First-principles data

Crystal; Symmetry; System; Functional; Remark; Result
Li3AsSSe3; Cm, No. 8; -; EV93; -; reciprocal of the direction-averaged inverse hole effective mass 1.286 m₀
Mg3CdZn2Te3S3; Pm; -; DFT-r2SCAN; -; reciprocal of the direction-averaged inverse hole effective mass 0.468 m₀
KBaSb; P63/mmc, No. 194; -; DFT-PBEsol; doubtful: the gap is so narrow that the bands may be inverted; reciprocal of the direction-averaged inverse hole effective mass 0.155 m₀
K2Cd2F2Br3Cl; Pm, No. 6; -; PBEsol+D3; doubtful; reciprocal of the direction-averaged inverse hole effective mass 1.112 m₀
Mg4SeTe3; Amm2; -; DFT-PBEsol; -; "reciprocal of the direction-averaged inverse hole effective mass 0.435 m₀; Hill-averaged shear modulus GH 12.42 GPa; VRH Young's modulus 33.65 GPa; ν_VRH 0.355; polycrystalline longitudinal elastic wave velocity vl 3.868 km s⁻¹; aggregate shear-wave velocity VS 1.835 km s⁻¹"
PbBiO2F; P21/m, No. 11; -; DFT (LDA); doubtful; reciprocal of the direction-averaged inverse hole effective mass 1.900 m₀
ordered Al2Te0.5S1.5Se; Cm, No. 8; -; DFT-r2SCAN; -; "reciprocal of the direction-averaged inverse hole effective mass 0.659 m₀; Hill-averaged shear modulus GH 19.18 GPa; VRH Young's modulus 47.63 GPa; excess enthalpy over a mechanical mixture of I41md Al2S2Se and I41md Al2Te2Se 8.832 meV atom⁻¹; ν_VRH 0.242; polycrystalline longitudinal elastic wave velocity vl 4.308 km s⁻¹"
ordered Cs0.2Rb0.8F; C2/m, No. 12; -; DFT-r2SCAN; doubtful; reciprocal of the direction-averaged inverse hole effective mass 4.144 m₀
ScGaAlP3; C222, No. 21; -; TASK; doubtful; reciprocal of the direction-averaged inverse hole effective mass 0.814 m₀
RbCuZnS2; Cmme; -; HLE16; doubtful; reciprocal of the direction-averaged inverse hole effective mass 1.667 m₀
PbCd3Se2Te2; Amm2, No. 38; -; MS-PBEl; -; reciprocal of the direction-averaged inverse hole effective mass 0.685 m₀
ordered HfS1.75Se0.25; Cm, No. 8; nanosheet, 1 layer; rVV10; -; reciprocal of the direction-averaged inverse hole effective mass 0.247 m₀
Pb4GeTe5; I4, No. 79; -; DFT-PBEsol; doubtful; reciprocal of the direction-averaged inverse hole effective mass 0.147 m₀
ordered In0.2Al0.8As0.8Sb0.2; Imm2, No. 44; -; DFT-r2SCAN; -; reciprocal of the direction-averaged inverse hole effective mass 0.363 m₀
ZnTe; R-3m; sheet, 2 layers; rVV10; -; reciprocal of the direction-averaged inverse hole effective mass 0.206 m₀
Li3CuCl4; R3m; -; DFT-r2SCAN; -; reciprocal of the direction-averaged inverse hole effective mass 1.714 m₀
Cd3Mg3Se5Te; Cm, No. 8; -; DFT-PBEsol; doubtful; reciprocal of the direction-averaged inverse hole effective mass 0.334 m₀
ordered In0.5Ga0.25Al0.25P0.25As0.75; Fmm2, No. 42; -; DFT-PBEsol; -; "reciprocal of the direction-averaged inverse hole effective mass 0.093 m₀; excess enthalpy over a mechanical mixture of Pmm2 In3AlPAs3 and Pmm2 Ga3AlPAs3 6.283 meV atom⁻¹"
YMoN3; P21/m, No. 11; -; DFT-PBEsol; doubtful; reciprocal of the direction-averaged inverse hole effective mass 0.720 m₀
RbSrSb; P4/nmm; -; DFT (LDA); doubtful; reciprocal of the direction-averaged inverse hole effective mass 0.881 m₀
GeAsSe; C2/m, No. 12; -; r2SCAN+D3(BJ)-ATM; -; reciprocal of the direction-averaged inverse hole effective mass 0.424 m₀
cubic RbPbBr3; -; -; SCAN; -; reciprocal of the direction-averaged inverse hole effective mass 0.173 m₀
CsRbPdH4; P-4n2; -; DFT-HSE06; doubtful; reciprocal of the direction-averaged inverse hole effective mass 8.982 m₀
In2Al3PAs4; Cm; -; r2SCAN+SOC; -; reciprocal of the direction-averaged inverse hole effective mass 0.224 m₀
Cs4HF2Br; Pmmm, No. 47; -; DFT (LDA); -; "reciprocal of the direction-averaged inverse hole effective mass 0.916 m₀; highest phonon frequency at q = 0 for the cell used in the calculation 799.7 cm⁻¹"
CuAsO2; P-1, No. 2; -; LDA+U; doubtful; reciprocal of the direction-averaged inverse hole effective mass 1.034 m₀
Rb2Cs2Au8As3P; C222; -; DFT-r2SCAN; -; "reciprocal of the direction-averaged inverse hole effective mass 0.384 m₀; median photon energy of the optical transitions 2.632 eV; excess enthalpy over a mechanical mixture of I-4m2 RbCsAu4P2 and I-4m2 RbCsAu4As2 0.969 meV atom⁻¹"
Zn6S2SeTe3; Cm, No. 8; -; OFR2; -; reciprocal of the direction-averaged inverse hole effective mass 0.260 m₀
HfGeO4; P4/nbm, No. 125; -; r2SCAN+D3(BJ)-ATM; doubtful; reciprocal of the direction-averaged inverse hole effective mass 2.074 m₀
Bi2WO6; C2/m, No. 12; -; DFT-r2SCAN; doubtful; reciprocal of the direction-averaged inverse hole effective mass 1.985 m₀
LuScC3N6; R3, No. 146; -; DFT-PBEsol; -; "reciprocal of the direction-averaged inverse hole effective mass 1.008 m₀; Hill-averaged shear modulus GH 28.46 GPa; VRH Young's modulus 76.26 GPa; highest phonon frequency at q = 0 for the cell used in the calculation 2090 cm⁻¹; excess enthalpy over a mechanical mixture of R32 Lu2C3N6 and R32 Sc2C3N6 0.568 meV atom⁻¹; ν_VRH 0.340"
ordered SrS0.25Se0.75; P2/c, No. 13; -; r2SCAN+D3(BJ)-ATM+SOC; -; reciprocal of the direction-averaged inverse hole effective mass 0.480 m₀